Calculated properties

F$_{8}$Na$_{2}$SrW in Pmmm was studied in r²SCAN+U shifted to the HSE06 gap, where its onset of direct absorption at 1 per μm equals 4.67 eV, its theoretical onset above band gap equals 1.59 eV, its onset of direct absorption at 10 per μm equals 6.62 eV, its direct absorption at 589 nm equals 0.00 per μm and its efficiency of an ideal solar cell 0.5 μm thick by direct absorption equals 0.0 %.

Within r²SCAN+rVV10, Ba$_{2}$Bi$_{3}$Zn in Pmm2 is found to have a unscreened plasma energy of free electrons of 2.88 eV, a least unscreened plasma energy over polarisations of 2.01 eV, a lowest plasmon of 9.74 eV, a sunlight absorbed by an opaque piece of 55 %, a daylight through a 10 nm film of 31 % and a width of hyperbolic range of 0.00 eV.

Within r²SCAN, AlGaSc$_{3}$ in Cmcm is found to have an electrons per atom (filled shells, Al 3p) of 2.4 and a band centre from the Fermi level (filled shells, Al 3p) of -2.35 eV.

Cd2 Eu1 Sb2 in P-3m1 was studied in r²SCAN+rVV10, where its interband ε2 (0.5 eV) equals 5.5, its interband ε2 (0.75 eV) equals 6.7, its interband ε2 (1 eV) equals 6.7, its interband ε2 (1.25 eV) equals 6.4, its interband ε2 (1.5 eV) equals 5.0 and its interband ε2 (2 eV) equals 7.2.

Within r²SCAN+U, CoMg$_{14}$MnO$_{16}$ in P4/mmm is found to have a mean Bader basin volume (Mg) of 4.5 Å³, a mean Bader basin volume (Co) of 8.8 Å³, a mean Bader basin volume (Mn) of 8.9 Å³ and a mean Bader basin volume (O) of 13.8 Å³.

Fe$_{2}$MnSn in I4mm was studied in r²SCAN, where its shear modulus equals 47.7 GPa, its Young's modulus equals 125 GPa, its Poisson ratio equals 0.31, its density equals 8.09 g/cm³, its hydrostatic bulk modulus equals 112 GPa and its universal anisotropy index equals 0.86.

AmBaMn$_{2}$O$_{5}$ in P4/mmm was studied in r²SCAN+U, where its net moment equals 0.7 μB/atom.

Within r²SCAN, Sc4NiAg3 in P4/mmm is found to have a mean Bader basin volume (Sc) of 11.8 Å³, a mean Bader basin volume (Ni) of 22.7 Å³ and a mean Bader basin volume (Ag) of 26.8 Å³.